Compound; Space group; System; Functional; Result; measured
Mg2PdAu8; C2/m, #12; (110) slab, 11.6 Å thick layer; HISS; DOS near E_F (about ±0.2 eV) 0.234 states/eV per atom; -
Re2S3Se; P-1, #2; isolated sheet, 1-layer slab; LDA; direction-averaged hole mass m_h (harmonic mean) 0.851 mₑ; -
6H-ZnS; P63mc; -; rVV10; "calculated widest gap in the density of states around E_F 1.962 eV; calculated ε(lowest unoccupied) − ε(highest occupied) 1.962 eV"; band gap = 3.84 eV (6H)
Nb3Al8; C2/m, #12; (100) slab, 4.6 Å thick layer; vdW-DF2; work function Φ 3.83 eV; -
Sc3PtAu2In3; P31m, #157; Ni on the Au site, substituted fraction x = 1/6; HSE06; DOS near E_F (about ±0.4 eV) 0.371 states/eV per atom; -
K2BaMnV2O8; P-3m1; neutral Ba-on-K antisite, 28-atom cell; r²SCAN; "cell spin magnetic moment 11 Bohr magnetons; max. atomic spin moment m_s 4.285 Bohr magnetons"; -
Cs2RuO2Cl4; I4/mmm, #139; (100) slab, 3.6 Å thick layer; HSE06; calculated E_gap 3.32 eV; -
PdSnS4; C2/m; neutral S-on-Sn antisite, 36-atom cell, from the pure elements; rVV10; defect formation energy 2.64 eV; -